{"compound": "cubic ordered AlSb₀.₂₅P₀.₇₅", "space_group": "P4̄3m", "system": "uniaxially strained by -1% along [001]", "method": "MACE-MPA-0+D3(BJ) (machine-learned potential)", "remark": "without LO-TO splitting", "highest Γ-point phonon frequency [1/cm]": 403}
{"compound": "orthorhombic NbO₈Ru₃", "space_group": "Cmmm", "method": "GFN1-xTB (tight binding)", "bulk modulus B_0 [GPa]": 150}